Simulation summary

* BaLa8CoSi6O26 in P3, interstitial N: r²SCAN+U (remark: with one O atom pushed out of its site) Eb of one added N atom -3.31 eV, ΔV_rel(N_i) 8.1 Å³